DFT results

| crystal | space group | functional | result |
|---|---|---|---|
| strontium indium silicide Sr₂InSi₂ | No. 127 | r²SCAN | mean Bader basin volume (Sr) 20.0 Å³; mean Bader basin volume (In) 33.2 Å³; mean Bader basin volume (Si) 29.7 Å³ |
| cesium technetium sulfide Cs₄Tc₆S₁₃ | No. 15 | r2SCAN+rVV10 | mean Bader basin volume (Cs) 35.9 Å³; mean Bader basin volume (Tc) 12.6 Å³; mean Bader basin volume (S) 26.8 Å³ |
| Rh2TiIn | P4/mmm | r²SCAN | mean Bader basin volume (Rh) 18.8 Å³; mean Bader basin volume (Ti) 9.0 Å³; mean Bader basin volume (In) 16.1 Å³ |
| thallium uranium selenide Tl₃USe₃ | No. 11 | r2SCAN+rVV10 | mean Bader basin volume (Tl) 35.7 Å³; mean Bader basin volume (U) 22.2 Å³; mean Bader basin volume (Se) 31.5 Å³ |
| barium bismuth oxide Ba₂Bi₂O₅ | No. 14 | r²SCAN | mean Bader basin volume (Ba) 23.9 Å³; mean Bader basin volume (Bi) 21.9 Å³; mean Bader basin volume (O) 15.6 Å³ |
| LaTe₂ (lanthanum ditelluride) | No. 28 | r2SCAN+rVV10 | mean Bader basin volume (La) 22.7 Å³; mean Bader basin volume (Te) 36.7 Å³ |
| MgSbSe2Br | C2/m | r2SCAN+rVV10 | mean Bader basin volume (Mg) 6.0 Å³; mean Bader basin volume (Sb) 24.2 Å³; mean Bader basin volume (Se) 31.1 Å³; mean Bader basin volume (Br) 36.9 Å³ |
| Pd₂AgSn intermetallic | No. 225 | r²SCAN | mean Bader basin volume (Pd) 17.1 Å³; mean Bader basin volume (Ag) 15.7 Å³; mean Bader basin volume (Sn) 16.9 Å³ |
| Ta₄W₃ intermetallic | No. 139 | r²SCAN | mean Bader basin volume (Ta) 16.1 Å³; mean Bader basin volume (W) 18.2 Å³ |
| TiNi15Sn4 | P4/mmm | r²SCAN | mean Bader basin volume (Ti) 8.9 Å³; mean Bader basin volume (Ni) 11.9 Å³; mean Bader basin volume (Sn) 14.7 Å³ |
| TlNbWO6 | Imma | r²SCAN | mean Bader basin volume (Tl) 33.8 Å³; mean Bader basin volume (Nb) 8.8 Å³; mean Bader basin volume (W) 8.5 Å³; mean Bader basin volume (O) 14.6 Å³ |
| TlBi2InO6 | R3 | r²SCAN | mean Bader basin volume (Tl) 16.4 Å³; mean Bader basin volume (Bi) 19.4 Å³; mean Bader basin volume (In) 12.4 Å³; mean Bader basin volume (O) 13.8 Å³ |
| barium silver silicide Ba₃Ag₂Si₄ | No. 12 | r²SCAN | mean Bader basin volume (Ba) 28.2 Å³; mean Bader basin volume (Ag) 26.4 Å³; mean Bader basin volume (Si) 27.0 Å³ |
| YPt₄Al intermetallic | No. 65 | r²SCAN | mean Bader basin volume (Y) 14.7 Å³; mean Bader basin volume (Pt) 21.2 Å³; mean Bader basin volume (Al) 5.4 Å³ |
| bismuth titanium oxide Bi₂TiO₅ | No. 62 | r²SCAN | mean Bader basin volume (Bi) 19.2 Å³; mean Bader basin volume (Ti) 7.8 Å³; mean Bader basin volume (O) 15.0 Å³ |
| lanthanum manganese germanide LaMnGe₃ | No. 194 | r²SCAN | mean Bader basin volume (La) 21.5 Å³; mean Bader basin volume (Mn) 12.8 Å³; mean Bader basin volume (Ge) 22.1 Å³ |
| YInO₃ (yttrium indium oxide) | No. 194 | r²SCAN | mean Bader basin volume (Y) 12.7 Å³; mean Bader basin volume (In) 13.2 Å³; mean Bader basin volume (O) 14.9 Å³ |
| calcium yttrium selenide Ca₅Y₃Se₈ | No. 166 | r2SCAN+rVV10 | mean Bader basin volume (Ca) 13.6 Å³; mean Bader basin volume (Y) 16.1 Å³; mean Bader basin volume (Se) 34.8 Å³ |
| barium bismuth sulfide Ba₄BiS₂ | No. 63 | r2SCAN+rVV10 | mean Bader basin volume (Ba) 32.3 Å³; mean Bader basin volume (Bi) 62.6 Å³; mean Bader basin volume (S) 38.1 Å³ |
| praseodymium rhodium carbide PrRh₃C | No. 221 | r²SCAN | mean Bader basin volume (Pr) 16.9 Å³; mean Bader basin volume (Rh) 16.7 Å³; mean Bader basin volume (C) 8.2 Å³ |
| barium iron sulfide Ba₅Fe₄S₁₁ | No. 31 | r2SCAN+rVV10 | mean Bader basin volume (Ba) 26.6 Å³; mean Bader basin volume (Fe) 11.6 Å³; mean Bader basin volume (S) 30.4 Å³ |
| WC-type ruthenium monoboride | - | r²SCAN | mean Bader basin volume (Ru) 13.1 Å³; mean Bader basin volume (B) 7.0 Å³ |
| La₂Rh₃Bi₂ intermetallic | No. 199 | r²SCAN | mean Bader basin volume (La) 22.6 Å³; mean Bader basin volume (Rh) 21.5 Å³; mean Bader basin volume (Bi) 31.6 Å³ |
| CeVO₃ (cerium(III) vanadium(III) oxide) | No. 14 | r2SCAN+U | mean Bader basin volume (Ce) 16.8 Å³; mean Bader basin volume (V) 7.6 Å³; mean Bader basin volume (O) 11.9 Å³ |